the reaction Ir(CH2CHCHCH2)(Cp)* → Ir(CH2CHCHCH2)* + (Cp)* on Ir(100) | RPBE//rev-vdW-DF2 (remark: no saddle was found on the path) | apparent barrier along the proposed path, referenced to the gas-phase reactant 0.40 eV
reaction Mo(CH2CHCH2)Cp(CO)2* → MoCp(CO)2* + CH2CHCH2* on Mo(321) precovered with 6.6 CO per nm², A = 1.67 nm² | RPBE//rev-vdW-DF2 (remark: the barrier may be far too high, as the path may not begin at the reactant's lowest pose; any barrier to entering the layer is left out; the saddle is mainly another motion than the bond's breaking) | apparent activation barrier, referenced to the gas-phase reactant -0.02 eV
amorphous ternary oxide containing indium and gallium in a mole ratio of 1 to 2, O atom (neighbours Ga at 1.83 Å (which has 4 O), In at 2.06 Å (5 O), In at 2.15 Å (5 O)), defect-free quenched configuration #5, spectral broadening 1 eV, measured ZnO peak used as the energy calibration standard | LAK with a full core hole on r2SCAN geometries (remark: such values missed their lab check; a learned potential made the glass) | onset energy of the oxygen K-edge NEXAFS spectrum at the 0.25 Mb level 531.99 eV | center of mass of the O K-edge XAS spectrum between 528 and 548 eV 538.57 eV | energy of the 1st of 3 peaks in the oxygen K-edge X-ray absorption spectrum 533.4 eV | hν at the 2nd of 3 O K-edge absorption maxima 536.6 eV | O K-edge XANES peak position (peak 3 of 3) 544.6 eV
ZB gallium monoarsenide, nearest-neighbor Zn$_{Ga}$–Si$_{As}$ pair, charge -1, spin 1/2, about C3v symmetry, nucleus: As with 4 Ga at 2.45 to 2.48 Å, 3.95 Å from the atom with the most spin, mean of 3 alike | r2SCAN on HSE06 geometries (remark: the isotropic part lacks core polarization; in a test radical the isotropic part was over 25% off the all-electron value) | A$_{iso}$(⁷⁵As) 39.3 MHz | axial hyperfine interaction parameter b for ⁷⁵As (where A∥ = a + 2b) 16.3 MHz
bare Al(111) surface, ordered monolayer of the alcohol C10H5F17O (R-OH → RO* + ½ H2, R = 1H,1H,2H,2H-perfluorodecyl), Γ = 2.42 molecules nm⁻², 1/cell | rev-vdW-DF2 (remark: not checked against measurements) | work function of the unfunctionalized surface 4.27 eV
antipolar orthorhombic (Pbca) HfO2 with Ho on 18.8% of the cation sites and compensating vacancies on 4.69% of the O sites, stress-free, one quasi-random Hf26Ho6O61 cell | PBEsol (remark: not checked against measurements; a more distorted form of the stress-free antipolar phase is lower) | pseudocubic lattice parameter, shortest axis 5.067 angstrom | intermediate pseudocubic lattice constant 5.116 angstrom | maximum pseudocubic lattice parameter 5.237 angstrom
clean MgO(100) slab, ligand transfer O* + SOBr2 → O-SOBr* + Br*, which hands Br to a top Mg atom (originally bonded to 5 O), cell area 1.41 nm² | r2SCAN+rVV10 | difference in zero-point energy between the transition state and the adsorbed state (TS minus adsorbed) 0.00 eV | ZPE correction to the transition-state energy (vs. separated reactants) -0.01 eV | ΔZPE of adsorption before reaction 0.04 eV
a-InGaZnO (In:Ga:Zn = 3:1:2), O atom (bonded to 2 In and 1 Zn; to 3 In and 1 Zn without the defect; 1.53 Å from the defect) at interstitial H (charge +1; as a hydroxyl; nearest metals Ga at 2.3 Å, In at 2.7 Å, In at 2.7 Å, In at 2.9 Å and In at 2.9 Å) | r2SCAN (remark: such values missed their lab check; a learned potential made the glass; includes a lasting rearrangement of the glass) | C_Q (e²qQ/h) of ¹⁷O 2.77 MHz | quadrupole asymmetry parameter η 0.55
SiO$_{2}$(101) (α-cristobalite, 4.9 single silanols/nm²), band of the bend of OH bonded to Si (mixed with the Si-O stretch of OH bonded to Si; the lower in wavenumber of 2 such; 2 modes per cell) at the reacting site after the step Hf-O-H* + AlMe3 → Hf-O-AlMe2* + CH4 (earlier: HfCl4 binds at O-H and loses Cl as HCl, then H2O replaces the grafted group's Cl with OH, releasing HCl (three times)), simulation cell of 1.6 nm² | PBEsol (remark: not checked against measurements; the product may have lower forms) | integrated IR absorption intensity per cell, polarised along the surface normal 70 km/mol
a-InGaZnO$_{4}$, reaction In-O + HBr → In-Br + H-O of one molecule with one In-O bond, one representative scissile bond (2.19 Å), attacked In centre bound to 6 O, leaving-group O bound to 4 In at 108°, 112° and 139° to the scissile bond | r2SCAN on r2SCAN+rVV10 geometries (remark: the same calculation in r2SCAN+rVV10 missed its lab check on reaction energies; a learned potential made the glass; other bonds change too; the search is unsure in glasses with a metal; the molecule falls apart with no barrier; the attacked bond doesn't fully break) | ΔE$_{rxn}$ (vs. free molecule + empty glass, negative = favourable) 2.36 eV
4H-carborundum (P6$_{3}$mc, No. 186), substitutional vanadium on the silicon site complexed with substitutional chlorine on the carbon site, on the quasi-cubic site of C and the quasi-cubic site of Si, net spin 3 μB at charge +1 and 2 μB at charge 0 | HISS + one-dimensional multiphonon theory with HSE06 coupling (remark: the spin is unsure; a lower electronic state was found; near or past the s-wave limit, so it only shows fast capture; such values missed their lab check badly, and real capture can be far faster) | electron-capture cross section of the +1 charge state at room temperature, direct multiphonon process 1.5e-13 cm²
gaseous Al(OAc), name: (acetato)aluminium | binary-encounter-Bethe (BEB) theory on G0W0 levels//ωB97X-D3(BJ) (remark: not checked against measurements) | total ionization cross section at an incident electron energy of 10 eV 0.484 Å² | total ionization cross section at an incident electron energy of 12 eV 1.03 Å² | total ionization cross section at an incident electron energy of 15 eV 2.11 Å² | total ionization cross section at an incident electron energy of 20 eV 4.30 Å² | total ionization cross section at an incident electron energy of 30 eV 7.53 Å² | total ionization cross section at an incident electron energy of 50 eV 10.2 Å²